Compound  Space group  System  Method  Remark  Result
La3P2Se  C2/m  -  SevenNet-0 (machine-learned potential)  -  atomic volume 28.1 Å³/atom
VTaP2  Pmc21  -  optB88-vdW  -  N(E) within ~0.2 eV of E<sub>F</sub> 0.487 states/eV per atom
BiLaNa<sub>2</sub>SeS<sub>3</sub>  Pm  -  r2SCAN  -  E<sub>f</sub> -1.49 eV per atom
ZrTlCsF<sub>6</sub>  P312  -  WC  doubtful: it includes the strain energy of another functional's geometry  E<sub>f</sub> -3.14 eV per atom
AlAuNb  I4mm  -  r2SCAN-L  -  atomic volume 16.7 Å³/atom
W3Ti  Pm-3n  -  r2SCAN  -  E<sub>f</sub> 0.10 eV per atom
SnGa<sub>4</sub>Sb<sub>2</sub>Te  I-42m  -  r2SCAN+rVV10  doubtful: it includes the strain energy of another functional's geometry  E<sub>f</sub> -0.18 eV per atom
Ga3AlSb4  Amm2  +2.4% uniaxial strain along [001]  LDA  -  calculated VBM–CBM gap 0.00 eV
CaAgCsH<sub>4</sub>  I4mm  -  PBEsol+D3(BJ)  without LO-TO splitting  highest phonon wavenumber at q = 0 (without LO–TO splitting) 1511 cm-1
AlNb  Cmcm  -  PBEsol  -  N(E) within ~0.2 eV of E<sub>F</sub> 0.353 states/eV per atom; average Fermi velocity 4.588 10⁵ m/s; ħω_p (directional average) 3.723 eV; orientation-averaged ρλ product 19.12 10⁻¹⁶ Ω m²
GaIr<sub>2</sub>W  P4/mmm  -  PBEsol  -  room-temperature resistivity 10.5 μΩ·cm
orthorhombic ZrSrO<sub>3</sub>  Pnma  under biaxial strain of +2% in the (001) plane, other dimensions fixed  HISS  -  calculated VBM–CBM gap 5.97 eV
Hg<sub>4</sub>BeSe<sub>5</sub>  I-4  -  r2SCAN  -  unit-cell parameter a 9.395 Å; lattice parameter c 5.987 Å; density 7.581 g/cm³; average nearest-neighbor distance ⟨d<sub>NN</sub>⟩ 2.458 Å
Sc<sub>3</sub>NaK<sub>2</sub>Se<sub>6</sub>  Cm  -  vdW-DF3-opt2  doubtful  conduction-band effective mass 0.84 mₑ
Ta2NbRu  Fm-3m  -  TPSS  -  N(E) within ~0.2 eV of E<sub>F</sub> 0.648 states/eV per atom; average Fermi velocity 4.871 10⁵ m/s
OsKCsO<sub>4</sub>  I-4  -  MACE-MPA-0 (machine-learned potential)  -  bulk modulus B<sub>0</sub> 18 GPa